Simulation summary

Co1 Ge1 Ni1 O4 (space group No. 74) was studied in r²SCAN+U, where its ρ$_{calc}$ equals 5.85 g cm⁻³. Within GGA-PBE, Ir1 Si5 Sr2 (space group No. 38) is found to have a calculated band gap of 0.00 eV. Within r²SCAN+U, nickel ferrite (space group No. 2) is found to have a formation energy of -1.57 eV atom⁻¹. In experiments on NiFe2O4 (trevorite, Fd-3m), the formation enthalpy is -1070.5 kJ/mol (298 K). Within r²SCAN+U, Fe3 Ga2 Li5 O10 (space group No. 6) is found to have a formation energy of -2.06 eV atom⁻¹.